Q: What does GGA-PBE give for ordered W0.5Mo0.5Se2 (space group P2_1/m) (remark: doubtful: it includes the strain energy of another functional's geometry)?
A: The formation energy is -0.48 eV atom⁻¹.

Q: What does r²SCAN+D3(BJ) give for beta-MgCl2 (space group P-3m1) (+1.5% biaxial strain in (0001), no Poisson relaxation)?
A: The orientationally averaged effective hole mass (harmonic average) is 1.388 m0, the strain-induced change in total energy is 2.894 meV atom⁻¹ and the mean in-plane stress σ_∥ (positive = tensile) is 1.358 GPa.

Q: What does PET-MAD-S 1.6 (machine-learned potential) give for AuCuSn2 (space group P-3m1) (+1.6% (0001) biaxial strain)?
A: The strain-induced change in total energy is 4.592 meV atom⁻¹ and the mean in-plane stress σ_∥ (positive = tensile) is 2.204 GPa.

Q: What does GGA-PBE give for MgZrO3 (space group Cm) (-3.6% (001) biaxial strain) (remark: doubtful)?
A: The electron band mass is 1.49 m0.

Q: What does WC give for RuRhNi (space group I4mm)?
A: The mean density of states in a window of roughly ±0.2 eV centred on E_F is 1.347 states/eV per atom and the mean Fermi speed is 3.470 10⁵ m/s.

Q: What does PET-OMAD-S (machine-learned potential) give for Ga2BP3 (space group P3m1)?
A: The V/N is 17.1 Å³/atom.

Task: estimate the SevenNet-0 (machine-learned potential) result for Fe4Co (space group Fmmm) (-1% (001) biaxial strain) (remark: doubtful: it relaxed to a cell whose proportions differ from the given one's by over 8%).
Answer: strain-induced change in total energy 2.554 meV atom⁻¹ and mean in-plane stress σ_∥ (positive = tensile) -4.128 GPa

Q: What does PET-MAD-S 1.6 (machine-learned potential) give for ordered InP0.25Sb0.75 (space group Cm)?
A: The bulk modulus is 47 GPa.

Task: estimate the GGA-PBEsol result for LaZnSn (space group Ima2) (+1.6% uniaxial strain along [010], other dimensions held).
Answer: average nearest-neighbour interatomic distance 2.834 Å, shortest center-to-vertex distance in the Zn coordination polyhedron 2.554 Å and longest Zn bond length in the first coordination shell 2.729 Å

Task: estimate the GGA-PBEsol result for B4 ZnO.
Answer: theoretical density 5.698 g/cm^3, average nearest-neighbour interatomic distance 1.973 Å, unit-cell edge length a 3.237 Å, unit-cell edge length c 5.226 Å and mean distance between the zinc site and the 4 closest atoms 1.975 Å
In the lab, ZnO (P63mc) shows a density of 5.6 g/cm³ (zincite, synthetic) and a = 3.25, c = 5.21 Å.

Task: estimate the GGA-PBEsol result for HfZr3O8 (space group Amm2) (+1.5% uniaxial strain along [100], other dimensions held) (remark: doubtful).
Answer: orientationally averaged effective hole mass (harmonic average) 1.504 m0

Q: What does GGA-PBEsol give for ordered In0.8Al0.2As (space group Cm) (under uniaxial strain of -1.5% in the [010] direction)?
A: The unit-cell edge length a is 14.10 Å, the unit-cell edge length b is 4.186 Å, the unit-cell edge length c is 10.43 Å, the theoretical density is 5.319 g/cm^3, the average nearest-neighbour interatomic distance is 2.559 Å and the shortest center-to-vertex distance in the In coordination polyhedron is 2.615 Å.

Q: What does SevenNet-0 (machine-learned potential) give for Pb2FeNbO6 (space group P4/mmm) (under uniaxial strain of +2% in the [001] direction) (remark: not the ground state)?
A: The strain-induced change in total energy is 2.582 meV atom⁻¹ and the axial stress under uniaxial loading (tensile positive) is 3.025 GPa.

Q: What does r²SCAN give for Ge2BiSb3Se8 (space group C222)?
A: The V/N is 26.5 Å³/atom.

Task: estimate the GGA-PBEsol result for PdF2 (space group P4_2/mnm) (in the NiF2 lattice).
Answer: average nearest-neighbour interatomic distance 1.924 Å and mean distance between the palladium site and the 6 closest atoms 1.996 Å

Task: estimate the GGA-PBEsol result for TiTaGe2 (space group Cmmm).
Answer: formation energy -0.34 eV atom⁻¹